GeBi2SeTe3 (space group R3m, #160) | LDA | elastic constant C44: 37.60 GPa | Poisson's ratio (Hill average): 0.238
WMoRu3Ag3 (space group Amm2, #38) | PBEsol | lowest optical phonon at the zone centre (negative if imaginary): 84.31 cm⁻¹ | electron-phonon coupling constant λ: 0.339 | electrons' mean free path at 300 K: 4.196 nm
Mg10GdY (space group C2/m, #12) | HSE03 | magnetic moment: 0.6 μB/atom
ZrPd6In (space group P4/mmm) | PBEsol | resistivity at 300 K: 12 μΩ cm
zinc blende BP, -3% equibiaxial strain in (110) | r2SCAN | energy relative to the unstrained cell: 31.66 meV/atom | mean in-plane stress, positive in tension: -15.05 GPa
Fr2K3Cl5 (space group C2/m, #12) | PBEsol | formation energy: -1.9 eV/atom
PrNiC2 (space group Amm2, #38) | PBEsol | lowest optical phonon at the zone centre (negative if imaginary): 162.8 cm⁻¹
HfNbGe2 (space group Imm2, #44) | PBEsol | formation energy: -0.3 eV/atom